Calculated properties

## Sr2HfSnO6 (P2_1/c, no. 14)
r2SCAN results
electron mass (along b): 0.40 m_e
electron mass (across that direction): 0.42 m_e

## Ho6RhBi2 (P-62m, no. 189)
r²SCAN+rVV10 results
remark: 4f levels left out
calculated band gap with spin-orbit coupling: 0.00 eV

## FeNiPt6 (P4/mmm, no. 123)
r2SCAN results
energy of formation: -0.20 eV per atom

## NdMgPt (P-62m, no. 189)
r2SCAN results
bulk modulus: 83 GPa